rev-vdW-DF2 gives a (100)-oriented surface of Al1 Ga1 Sb2 (space group Pmn2₁) (17.3 Å film) an ionization potential of 4.8 eV.
WC predicts that a (100)-oriented surface of K1 O4 Rb2 Tc1 (space group I-4) (6.3 Å film) has an ionization potential of 2.2 eV.
HISS+SOC gives a (10-10)-oriented surface of O6 Sn1 Ti2 (space group P-31m) (13.0 Å film) an ionization potential of 8.3 eV.
r2SCAN gives the (100) surface of SrCaTi2O6 (space group I-42m) (8.1 Å film) an ionization potential of 6.4 eV.
HSE06 gives a (11-20)-oriented surface of As2 B1 Ga1 (space group P3m1) (3.7 Å film) an ionization potential of 5.8 eV.
TASK predicts that an isolated sheet of Br6 Mn2 Pb1 (space group C2/m) (2 layers) has an ionization potential of 7.0 eV.
PBEsol+D3(BJ) gives the (110) surface of KO (space group Cmce) (7.2 Å film) an ionization potential of 2.3 eV.
TASK gives a (101)-oriented surface of In2 Mg1 Se4 (space group I-42m) (20.7 Å film) an ionization potential of 6.3 eV.
HSE06 gives a (11-20)-oriented surface of Au1 C2 Li1 (space group P-6m2) (16.9 Å film) an ionization potential of 6.7 eV.
vdW-DF3-opt1 gives an isolated sheet of I3 Nb1 Te1 (space group P2/c) (1 layer) an ionization potential of 5.3 eV.
LDA gives a (010)-oriented surface of As1 In3 P2 (space group Cc) (18.9 Å film) an ionization potential of 5.1 eV.
vdW-DF-cx gives a (010)-oriented surface of Ba1 Bi2 Ca1 Hg1 (space group Cmc2₁) (9.3 Å film) an ionization potential of 2.4 eV.
HSE06 gives a neutral Mg monovacancy in a sheet of I6 Mg2 Mn1 (36-atom cell) an ionization potential of 6.4 eV.
AM05 gives a (001)-oriented surface of orthorhombic antiperovskite Sr₃SiO (10.6 Å film) an ionization potential of 0.5 eV.
PBEsol predicts that a neutral Cl monovacancy (1-fold site) in a sheet of Ag1 Au1 Cl4 (36-atom cell) has an ionization potential of 6.5 eV.
vdW-DF2 gives Te on the Se site in a sheet of I2 Mg2 Se1 (1 in 7) an ionization potential of 6.4 eV.
PBEsol gives a (11-20)-oriented surface of Al3 In1 N2 P2 (space group P3m1) (5.3 Å film) an ionization potential of 5.2 eV.
PBEsol gives a (010)-oriented surface of Mg2 Ra1 S3 (space group Immm) (7.8 Å film) an ionization potential of 4.5 eV.
HSE06 gives a (010)-oriented surface of Ag1 F8 Ga1 Ni2 (space group Cmmm) (10.1 Å film) an ionization potential of 7.3 eV.
PBEsol predicts that a (010)-oriented surface of Bi1 La1 O2 Se1 (space group P2₁/m) (4.1 Å film) has an ionization potential of 4.8 eV.
PBEsol+D3(BJ) predicts that a (110)-oriented surface of Mg1 Te2 Zn1 (space group I-42d) (6.7 Å film) has an ionization potential of 5.5 eV.
GAM predicts that a (110)-oriented surface of Ge1 Hg1 Sb2 (space group I-42d) (11.2 Å film) has an ionization potential of 4.5 eV.
r2SCAN gives a (010)-oriented surface of Hg2 Se4 Te1 Zn3 (space group R3m) (6.3 Å film) an ionization potential of 5.7 eV.
HISS+SOC gives a (11-20)-oriented surface of In1 Sc1 Se2 (space group R3m) (7.6 Å film) an ionization potential of 5.2 eV.